Simulation summary

## Li5Ag5Sc6In4O20 in C2/m
DD-RSH-CAM with spin-orbit coupling results
computed band gap: 4.4 eV

## MnFe₃BAs₂ in P4₂/m
r2SCAN results
density: 7.27 g/cm³
energy above competing phases: 100 meV/atom
cohesive energy: 4.33 eV/atom
states at Fermi level: 0.41 per eV per atom

## copper scandium oxide (Cu₂ScO₄) in C2/c, (110) surface
r²SCAN+U results
remark: may be polar
surface energy: 1.5 J/m²

## Sr2CeZrO6 in R3
HSE06 results
computed least direct gap: 4.29 eV
computed band gap with spin-orbit coupling: 4.13 eV

## MgSc6C2O6 in Fm-3m
a learned potential, Reuss's bound at 300 K, on a structure that the potential relaxed and DFT didn't results
Reuss bulk modulus at 300 K by a learned potential: 171.1 GPa

## V-Tc-Ru compound V₄TcRu in Cmmm
r2SCAN results
mean energy of a set of vacancies: 3.15 eV

## aluminum tin sulfide (Al₂SnS₄) in I4
a learned potential, on slabs that it relaxed and DFT didn't results
mean surface energy of the equilibrium shape, from slabs that a learned potential relaxed and DFT didn't: 0.38 J/m²
share of the equilibrium shape on its main form of face, from slabs that a learned potential relaxed and DFT didn't: 38 %
flatness of the equilibrium shape, from slabs that a learned potential relaxed and DFT didn't: 1
elongation of the equilibrium shape, from slabs that a learned potential relaxed and DFT didn't: 3.04
sphericity of the equilibrium shape, from slabs that a learned potential relaxed and DFT didn't: 0.82

## Sm-Pd-Al compound SmPd₂Al₃ in P6/mmm, (101̄0) surface
r2SCAN results
surface energy: 1.5 J/m²

## BaLa2Sc2Si2S in P4/mmm
r2SCAN results
volume: 28 Å³ per atom

## calcium silicon nitride in Pca2₁
r²SCAN+U ΔSCF, scaled to measurement results
estimated energy of Ce³⁺'s lowest 4f-5d absorption: 2.27 eV

## lanthanum gallium oxide (La₂Ga₄O₉) in Pbam
r²SCANh results
magnetic moment: 0.0 μB per atom

## Ni4N in Pm-3m, (100) surface
r2SCAN results
remark: on the Ni side of (100), next to Ni
barrier to splitting adsorbed H2O in r2SCAN: 0.50 eV
energy of H2O's fragments side by side in r2SCAN: -1.52 eV
transition-state energy for splitting H2O in r2SCAN: -0.24 eV